Simulation summary

formula & symmetry & system & theory & result & observed \\
\hline
Ca$_2$FeI$_6$ & Fm$\bar{3}$m & - & DFT-LDA & density 5.402 g/cm³; mean distance to the nearest neighbour 2.770 Å; lattice constant a 10.33 Å; mean distance from the Ca site to its 12 nearest neighbours 3.654 Å & - \\
HfWCN & P3m1 & - & GGA-PBEsol & density 14.97 g/cm³; mean distance to the nearest neighbour 2.183 Å; lattice constant a 2.994 Å; lattice constant c 5.550 Å; mean distance from the W site to its 6 nearest neighbours 2.163 Å & - \\
FeSb (iron monoantimonide) & P6$_3$/mmc & spins alternating (10-10) planes & GGA-PBEsol & density 8.711 g/cm³; mean distance to the nearest neighbour 2.547 Å & FeSb (hexagonal, P63/mmc): density 8.05 g/cm³ (X-ray diffraction) \\
Ti3WNi2Al6 & P2/m & - & GGA-PBEsol & density 5.843 g/cm³; mean distance to the nearest neighbour 2.536 Å; lattice constant a 7.240 Å; lattice constant b 2.791 Å; lattice constant c 8.990 Å; β of the conventional cell 108.3 ° & - \\
LiGaSe$_2$ (lithium gallium diselenide) & Pmn2$_1$ & - & GGA-PBE & density 3.979 g/cm³; mean distance to the nearest neighbour 2.406 Å & LiGaSe2 (Pna21): density 4.24 g/cm³ (single crystal, calculated from X-ray cell) \\
half-Heusler ZrCoAs & - & - & GGA-PBEsol & density 7.785 g/cm³; mean distance to the nearest neighbour 2.498 Å; lattice constant a 5.769 Å; mean distance from the As site to its 4 nearest neighbours 2.498 Å & - \\
NbMo$_3$Se$_8$ & Pm & - & PBE+D3(BJ) & density 6.992 g/cm³; mean distance to the nearest neighbour 2.548 Å; lattice constant a 6.010 Å; lattice constant b 3.294 Å; lattice constant c 12.19 Å; β of the conventional cell 95.14 ° & - \\
InNbO4 & Imm2 & - & GGA-PBE & density 3.594 g/cm³; mean distance to the nearest neighbour 1.937 Å; lattice constant a 3.906 Å; lattice constant b 6.330 Å; lattice constant c 10.15 Å; mean distance from the In site to its 5 nearest neighbours 2.130 Å & - \\